When Ca2BN2Cl (R-3m) is calculated with PBEsol, harmonic, the lowest optical phonon at Γ (negative if imaginary) by PBEsol is 77 cm⁻¹, the highest phonon at Γ without the LO shift by PBEsol is 1757 cm⁻¹, the lowest phonon among the waves that double the cell (negative if imaginary) by PBEsol is 41 cm⁻¹, the most imaginary phonon (negative, or 0 if there is none) by PBEsol is 0 cm⁻¹, the top of the phonon spectrum by PBEsol is 1814 cm⁻¹ and the mean phonon frequency by PBEsol is 391 cm⁻¹. We ran PBEsol, harmonic on RbAu3Se2 (P63/mmc) and found that its lowest optical phonon at Γ (negative if imaginary) by PBEsol is 3 cm⁻¹, its highest phonon at Γ without the LO shift by PBEsol is 254 cm⁻¹, its lowest phonon among the waves that double the cell (negative if imaginary) by PBEsol is -7 cm⁻¹, its most imaginary phonon (negative, or 0 if there is none) by PBEsol is -8 cm⁻¹ and its top of the phonon spectrum by PBEsol is 254 cm⁻¹. We ran PBEsol, harmonic on RbCu2As4 (Cmce) (element: Rb) and found that its lowest optical phonon at Γ (negative if imaginary) by PBEsol is 41 cm⁻¹, its highest phonon at Γ without the LO shift by PBEsol is 269 cm⁻¹, its lowest phonon among the waves that double the cell (negative if imaginary) by PBEsol is 25 cm⁻¹, its most imaginary phonon (negative, or 0 if there is none) by PBEsol is 0 cm⁻¹, its top of the phonon spectrum by PBEsol is 269 cm⁻¹ and its mean phonon frequency by PBEsol is 139 cm⁻¹. When NaVF6 (Fm-3m) is calculated with PBEsol, harmonic, the lowest optical phonon at Γ (negative if imaginary) by PBEsol is 13 cm⁻¹, the highest phonon at Γ without the LO shift by PBEsol is 670 cm⁻¹, the lowest phonon among the waves that double the cell (negative if imaginary) by PBEsol is 14 cm⁻¹, the most imaginary phonon (negative, or 0 if there is none) by PBEsol is 0 cm⁻¹, the top of the phonon spectrum by PBEsol is 745 cm⁻¹ and the mean phonon frequency by PBEsol is 289 cm⁻¹. When Ba2LaTaO6 (I4/m) is calculated with PBEsol, harmonic, the lowest optical phonon at Γ (negative if imaginary) by PBEsol is -52 cm⁻¹, the highest phonon at Γ without the LO shift by PBEsol is 777 cm⁻¹, the lowest phonon among the waves that double the cell (negative if imaginary) by PBEsol is 22 cm⁻¹, the most imaginary phonon (negative, or 0 if there is none) by PBEsol is -52 cm⁻¹ and the top of the phonon spectrum by PBEsol is 777 cm⁻¹. We ran PBEsol, harmonic on MoO(P2O7) (P1) and found that its lowest optical phonon at Γ (negative if imaginary) by PBEsol is 92 cm⁻¹, its highest phonon at Γ without the LO shift by PBEsol is 1274 cm⁻¹, its lowest phonon among the waves that double the cell (negative if imaginary) by PBEsol is 33 cm⁻¹, its most imaginary phonon (negative, or 0 if there is none) by PBEsol is 0 cm⁻¹, its top of the phonon spectrum by PBEsol is 1301 cm⁻¹ and its mean phonon frequency by PBEsol is 499 cm⁻¹. We ran PBEsol, harmonic on RbIn2SbO6 (P1) and found that its lowest optical phonon at Γ (negative if imaginary) by PBEsol is 39 cm⁻¹, its highest phonon at Γ without the LO shift by PBEsol is 582 cm⁻¹, its lowest phonon among the waves that double the cell (negative if imaginary) by PBEsol is 15 cm⁻¹, its most imaginary phonon (negative, or 0 if there is none) by PBEsol is 0 cm⁻¹, its top of the phonon spectrum by PBEsol is 595 cm⁻¹ and its mean phonon frequency by PBEsol is 317 cm⁻¹. When BaPtO3 (P63mc) is calculated with PBEsol, harmonic, the lowest optical phonon at Γ (negative if imaginary) by PBEsol is 60 cm⁻¹, the highest phonon at Γ without the LO shift by PBEsol is 619 cm⁻¹, the lowest phonon among the waves that double the cell (negative if imaginary) by PBEsol is 28 cm⁻¹, the most imaginary phonon (negative, or 0 if there is none) by PBEsol is 0 cm⁻¹, the top of the phonon spectrum by PBEsol is 624 cm⁻¹ and the mean phonon frequency by PBEsol is 316 cm⁻¹.